Calculated properties

Formula	System	Theory	Remark	Result
shorted metal-ferroelectric-metal structure of Pca2_1 Hf0.5Zr0.5O2(001) with W(110) as top and bottom electrodes	8 cation planes thick, ordered alloy, bcc W strained to fit the film, abrupt single-domain model, polarization counted from cubic fluorite, with 1 O added for each outermost cation at its top interface, polarized away from the top interface	r2SCAN+rVV10	not checked against measurements	out-of-plane zero-field polarization of the structure at the film center, relative to cubic fluorite 54.1 μC/cm²; electric displacement field (D) at the film midplane 53.6 μC/cm²; out-of-plane strain at the film center relative to bulk with the same in-plane lattice parameters -0.1 %; mean bulk cation–anion polar displacement along the out-of-plane direction 0.29 Å
shorted PbTiO3-based FeCAP (P4mm phase, (001) orientation) with Pt(001) electrodes	17 cation planes thick, ending in TiO2, fcc Pt strained to fit the film, abrupt single-domain model, with Sn in place of all the outermost cations at its top interface, polarized toward the top interface	r2SCAN+rVV10	not checked against measurements; carriers spilled into the film in r2SCAN+rVV10, so barriers and fields reflect a pinned band edge, not the interface	zero-field polarization along the film normal for the mid-film geometry 104.6 μC/cm²; electric displacement field (D) at the film midplane 106.8 μC/cm²
shorted metal-ferroelectric-metal structure of Pca2_1 Hf0.5Zr0.5O2(001) with Ir(110) as top and bottom electrodes	thickness = 8 cation planes, ordered alloy configuration, misfit strain applied to the fcc Ir electrodes, abrupt interfaces and a single domain assumed, polarization w.r.t. nonpolar cubic fluorite	r2SCAN+rVV10	not checked against measurements	out-of-plane zero-field polarization of the structure at the film center, relative to cubic fluorite 58.0 μC/cm²; electric displacement field (D) at the film midplane 58.3 μC/cm²; out-of-plane strain at the film center relative to bulk with the same in-plane lattice parameters -0.3 %; mean bulk cation–anion polar displacement along the out-of-plane direction 0.29 Å
a shorted capacitor of wurtzite AlN (0001) between RuO2-ended SrRuO3(001) electrodes	8 cation planes thick, cubic perovskite SrRuO3 strained to fit the film, single domain	r2SCAN+rVV10	not checked against measurements; an electrode reconstructed; an interface reacted	zero-field surface-normal polarization of the local structure at mid-thickness (layered hexagonal P6₃/mmc phase taken as P = 0) 132.6 μC/cm²; out-of-plane strain at the film center relative to bulk with the same in-plane lattice parameters -0.2 %
shorted metal-ferroelectric-metal structure of Pca2_1 Hf0.5Zr0.5O2(111) with Ru(0001) as top and bottom electrodes	6 cation planes thick, ordered alloy, at -2% biaxial strain, hcp Ru strained to fit the film, abrupt single-domain model, polarization counted from cubic fluorite	r2SCAN+rVV10	not checked against measurements	out-of-plane zero-field polarization of the structure at the film center, relative to cubic fluorite 38.6 μC/cm²; electric displacement field (D) at the film midplane 39.3 μC/cm²; out-of-plane strain at the film center relative to bulk with the same in-plane lattice parameters 0.0 %; mean bulk cation–anion polar displacement along the out-of-plane direction 0.19 Å
shorted metal-ferroelectric-metal structure of Pca2_1 Hf0.5Zr0.5O2(001) with Mo(110) as top and bottom electrodes	ordered-alloy slab of 8 cation planes, bcc Mo strained to fit the slab, abrupt single-domain approximation, all terminating cations at the upper interface exchanged for La with 1/2 O taken out there for each, downward polarization with respect to cubic fluorite	r2SCAN+rVV10	not checked against measurements	out-of-plane zero-field polarization of the structure at the film center, relative to cubic fluorite 48.1 μC/cm²; electric displacement field (D) at the film midplane 46.1 μC/cm²; out-of-plane strain at the film center relative to bulk with the same in-plane lattice parameters 0.2 %; mean bulk cation–anion polar displacement along the out-of-plane direction 0.29 Å
a shorted capacitor of monoclinic (P21/c) HfO2 (001) between Mo(110) electrodes	8 cation planes thick, clamped to the polar phase's lattice, twofold axis a along the polar phase's long axis, bcc Mo strained to fit the film, abrupt single-domain model	r2SCAN+rVV10	not checked against measurements	out-of-plane zero-field polarization of the structure at the film center, relative to cubic fluorite 0.0 μC/cm²; electric displacement field (D) at the film midplane 0.0 μC/cm²; out-of-plane strain at the film center relative to bulk with the same in-plane lattice parameters 0.4 %
a shorted capacitor of tetragonal (P4mm) BaTiO3 (001) between Cr(001) electrodes	17 cation planes thick, ending in TiO2, bcc Cr strained to fit the film, abrupt single-domain model	r2SCAN+rVV10	not checked against measurements; carriers spilled into the film in r2SCAN+rVV10, so barriers and fields reflect a pinned band edge, not the interface	zero-field polarization along the film normal for the mid-film geometry 24.9 μC/cm²
shorted BaTiO3-based FeCAP (P4mm phase, (001) orientation) with Fe(001) electrodes	film: 17 cation layers, termination: TiO2, electrodes: Fe (bcc) strained to the film, model: abrupt single-domain	r2SCAN+rVV10	not checked against measurements; carriers spilled into the film in r2SCAN+rVV10, so barriers and fields reflect a pinned band edge, not the interface	zero-field polarization along the film normal for the mid-film geometry 30.8 μC/cm²; electric displacement field (D) at the film midplane 30.4 μC/cm²
parallel-plate capacitor of wurtzite-type Al0.67Sc0.33N(0001) with both Al(111) plates grounded	8 cation planes thick, ordered alloy with zigzag chains of the rarer cation, fcc Al strained to fit the film, abrupt single-domain model, with 1 N added for each outermost cation at its top interface, polarized toward the top interface	r2SCAN+rVV10	not checked against measurements; an electrode reconstructed; a band edge is near the Fermi level in r2SCAN+rVV10, so carriers may spill into the film	zero-field surface-normal polarization of the local structure at mid-thickness (layered hexagonal P6₃/mmc phase taken as P = 0) 102.3 μC/cm²; electric displacement field (D) at the film midplane 100.3 μC/cm²
a shorted capacitor of polar (Pca21) HfO2 (001) between RhAl(110) electrodes	8 cation planes thick, CsCl-type RhAl strained to fit the film, abrupt single-domain model, polarization counted from cubic fluorite	r2SCAN+rVV10	not checked against measurements	out-of-plane zero-field polarization of the structure at the film center, relative to cubic fluorite 60.1 μC/cm²; electric displacement field (D) at the film midplane 61.0 μC/cm²; out-of-plane strain at the film center relative to bulk with the same in-plane lattice parameters -0.3 %; mean bulk cation–anion polar displacement along the out-of-plane direction 0.29 Å
a shorted capacitor of wurtzite AlN (0001) between Co(0001) electrodes	8 cation planes thick, hcp Co strained to fit the film, abrupt single-domain model	r2SCAN+rVV10	not checked against measurements; an electrode reconstructed	zero-field surface-normal polarization of the local structure at mid-thickness (layered hexagonal P6₃/mmc phase taken as P = 0) 135.7 μC/cm²; electric displacement field (D) at the film midplane 136.0 μC/cm²; out-of-plane strain at the film center relative to bulk with the same in-plane lattice parameters 0.1 %
a shorted capacitor of wurtzite AlN (0001) between Ni-ended NiSi2(001) electrodes	8 cation planes thick, fluorite-type NiSi2 strained to fit the film, abrupt single-domain model	r2SCAN+rVV10	not checked against measurements; an electrode reconstructed	zero-field surface-normal polarization of the local structure at mid-thickness (layered hexagonal P6₃/mmc phase taken as P = 0) 133.1 μC/cm²; electric displacement field (D) at the film midplane 131.4 μC/cm²; out-of-plane strain at the film center relative to bulk with the same in-plane lattice parameters -0.1 %
wurtzite-phase Al0.75Y0.25N (0001) layer between two grounded N-terminated TaN (111) contacts	single-domain film of 8 cation layers, zigzag-chain ordering of the minority cation, abrupt interfaces, rocksalt TaN coherently strained to the film	r2SCAN+rVV10	not checked against measurements; the electrode is strained by up to 7.8%; an electrode reconstructed	zero-field surface-normal polarization of the local structure at mid-thickness (layered hexagonal P6₃/mmc phase taken as P = 0) 117.3 μC/cm²; electric displacement field (D) at the film midplane 118.1 μC/cm²; out-of-plane strain at the film center relative to bulk with the same in-plane lattice parameters 0.2 %
parallel-plate capacitor of wurtzite-type Al0.67Sc0.33N(0001) with both Mo(110) plates grounded	6-cation-layer monodomain film, minority cations ordered in zigzag chains, sharp interfaces, bcc Mo electrodes strained to the film lattice	r2SCAN+rVV10	not checked against measurements; the film is so thin that its interfaces distort its middle	zero-field surface-normal polarization of the local structure at mid-thickness (layered hexagonal P6₃/mmc phase taken as P = 0) 109.4 μC/cm²; electric displacement field (D) at the film midplane 111.5 μC/cm²; out-of-plane strain at the film center relative to bulk with the same in-plane lattice parameters 0.5 %
parallel-plate capacitor of wurtzite-type GaN(0001) with both Cr(110) plates grounded	8 cation planes thick, bcc Cr strained to fit the film, single domain	r2SCAN+rVV10	not checked against measurements; an interface reacted; carriers spilled into the film in r2SCAN+rVV10, so barriers and fields reflect a pinned band edge, not the interface	zero-field surface-normal polarization of the local structure at mid-thickness (layered hexagonal P6₃/mmc phase taken as P = 0) 137.3 μC/cm²
short-circuited WSi2(110)/wurtzite AlN(0001)/WSi2(110) capacitor	8 cation planes thick, tetragonal WSi2 strained to fit the film, abrupt single-domain model	r2SCAN+rVV10	not checked against measurements; an electrode reconstructed	zero-field surface-normal polarization of the local structure at mid-thickness (layered hexagonal P6₃/mmc phase taken as P = 0) 136.0 μC/cm²; electric displacement field (D) at the film midplane 136.8 μC/cm²; out-of-plane strain at the film center relative to bulk with the same in-plane lattice parameters 0.1 %
shorted capacitor of wurtzite Al0.67Sc0.33N (0001) on Ti-ended TiN(111) and under Al(111)	8 cation planes thick, ordered alloy with zigzag chains of the rarer cation, rock-salt TiN and fcc Al strained to fit the film, abrupt single-domain model, polarized away from the top interface	r2SCAN+rVV10	not checked against measurements; the bottom electrode is strained by up to 5.6%; an electrode reconstructed	zero-field surface-normal polarization of the local structure at mid-thickness (layered hexagonal P6₃/mmc phase taken as P = 0) 111.1 μC/cm²; electric displacement field (D) at the film midplane 113.1 μC/cm²; out-of-plane strain at the film center relative to bulk with the same in-plane lattice parameters 0.4 %
SrRuO3/t-BaTiO3 (P4mm)/SrRuO3 (001) junction with SrO-terminated electrodes at zero bias (short circuit)	abrupt interfaces, cubic perovskite SrRuO3 strained to match a single-domain, TiO2-terminated film of 17 cation planes, biaxial film strain -0.6%	r2SCAN+rVV10	not checked against measurements	zero-field polarization along the film normal for the mid-film geometry 25.9 μC/cm²; out-of-plane strain at the film center relative to bulk with the same in-plane lattice parameters -1.1 %; mean bulk cation–anion polar displacement along the out-of-plane direction 0.15 Å
short-circuited capacitor of tetragonal P4mm BaTiO3(001) with Ru-terminated RuAl(001) electrodes	single-domain BaO-terminated slab, 17 cation layers thick, CsCl-type RuAl constrained to the slab's in-plane lattice, abrupt contacts	r2SCAN+rVV10	not checked against measurements; the electrode is strained by up to 5.9%; carriers spilled into the film in r2SCAN+rVV10, so barriers and fields reflect a pinned band edge, not the interface	zero-field polarization along the film normal for the mid-film geometry 31.3 μC/cm²; electric displacement field (D) at the film midplane 31.0 μC/cm²
short-circuited capacitor of tetragonal P4mm KNbO3(001) with Ni-terminated NiAl(001) electrodes	single-domain NbO2-terminated slab, 17 cation layers thick, CsCl-type NiAl constrained to the slab's in-plane lattice, abrupt contacts	r2SCAN+rVV10	not checked against measurements; carriers spilled into the film in r2SCAN+rVV10, so barriers and fields reflect a pinned band edge, not the interface	zero-field polarization along the film normal for the mid-film geometry 30.6 μC/cm²
a shorted capacitor of polar (Pca21) HfO2 (001) between N-ended TaN(111) electrodes	8 cation planes thick, rock-salt TaN strained to fit the film, abrupt single-domain model, polarization counted from cubic fluorite	r2SCAN+rVV10	not checked against measurements; an electrode reconstructed	out-of-plane zero-field polarization of the structure at the film center, relative to cubic fluorite 73.2 μC/cm²; electric displacement field (D) at the film midplane 77.1 μC/cm²; out-of-plane strain at the film center relative to bulk with the same in-plane lattice parameters -1.0 %
shorted PbTiO3-based FeCAP (P4mm phase, (001) orientation) with V(001) electrodes	film: 17 cation layers, termination: PbO, electrodes: V (bcc) strained to the film, model: abrupt single-domain	r2SCAN+rVV10	not checked against measurements; the electrode is strained by up to 7.9%; carriers spilled into the film in r2SCAN+rVV10, so barriers and fields reflect a pinned band edge, not the interface	zero-field polarization along the film normal for the mid-film geometry 95.8 μC/cm²; electric displacement field (D) at the film midplane 96.0 μC/cm²
a shorted capacitor of tetragonal (P42/nmc) ZrO2 (100) between W(110) electrodes	8 cation planes thick, clamped to the polar phase's lattice, pseudocubic indices, fourfold axis in the plane along the polar phase's long axis, bcc W strained to fit the film, abrupt single-domain model	r2SCAN+rVV10	not checked against measurements	out-of-plane zero-field polarization of the structure at the film center, relative to cubic fluorite 3.1 μC/cm²; electric displacement field (D) at the film midplane 3.3 μC/cm²; out-of-plane strain at the film center relative to bulk with the same in-plane lattice parameters 0.1 %
a shorted capacitor of polar (Pca21) Hf0.5Zr0.5O2 (001) between NbN(110) electrodes	8 cation planes thick, ordered alloy, rock-salt NbN strained to fit the film, abrupt single-domain model, polarization counted from cubic fluorite	r2SCAN+rVV10	not checked against measurements	out-of-plane zero-field polarization of the structure at the film center, relative to cubic fluorite 36.7 μC/cm²; electric displacement field (D) at the film midplane 33.2 μC/cm²; out-of-plane strain at the film center relative to bulk with the same in-plane lattice parameters 0.6 %; mean bulk cation–anion polar displacement along the out-of-plane direction 0.29 Å
a shorted capacitor of wurtzite GaN (0001) between N-ended NbN(111) electrodes	8 cation planes thick, rock-salt NbN strained to fit the film, abrupt single-domain model	r2SCAN+rVV10	not checked against measurements	zero-field surface-normal polarization of the local structure at mid-thickness (layered hexagonal P6₃/mmc phase taken as P = 0) 132.9 μC/cm²; electric displacement field (D) at the film midplane 131.6 μC/cm²; out-of-plane strain at the film center relative to bulk with the same in-plane lattice parameters -0.1 %; mean bulk cation–anion polar displacement along the out-of-plane direction 0.64 Å
a shorted capacitor of polar (Pca21) Hf0.5Zr0.5O2 (111) between Si-ended CoSi2(111) electrodes	6 cation planes thick, ordered alloy, fluorite-type CoSi2 strained to fit the film, abrupt single-domain model, polarization counted from cubic fluorite	r2SCAN+rVV10	not checked against measurements	out-of-plane zero-field polarization of the structure at the film center, relative to cubic fluorite 32.5 μC/cm²; electric displacement field (D) at the film midplane 32.5 μC/cm²; out-of-plane strain at the film center relative to bulk with the same in-plane lattice parameters 0.1 %; mean bulk cation–anion polar displacement along the out-of-plane direction 0.17 Å
a shorted capacitor of wurtzite GaN (0001) between B-ended TiB2(0001) electrodes	8 cation planes thick, AlB2-type TiB2 strained to fit the film, abrupt single-domain model	r2SCAN+rVV10	not checked against measurements; the electrode is strained by up to 5.2%; carriers spilled into the film in r2SCAN+rVV10, so barriers and fields reflect a pinned band edge, not the interface	zero-field surface-normal polarization of the local structure at mid-thickness (layered hexagonal P6₃/mmc phase taken as P = 0) 137.1 μC/cm²; electric displacement field (D) at the film midplane 141.3 μC/cm²
shorted capacitor of polar (Pca21) Hf0.5Zr0.5O2 (001) on Ti-ended TiN(111) and under W(110)	8 cation planes thick, ordered alloy, rock-salt TiN and bcc W strained to fit the film, abrupt single-domain model, polarization counted from cubic fluorite, polarized toward the top interface	r2SCAN+rVV10	not checked against measurements	out-of-plane zero-field polarization of the structure at the film center, relative to cubic fluorite 63.1 μC/cm²; electric displacement field (D) at the film midplane 65.0 μC/cm²; out-of-plane strain at the film center relative to bulk with the same in-plane lattice parameters -0.4 %; mean bulk cation–anion polar displacement along the out-of-plane direction 0.29 Å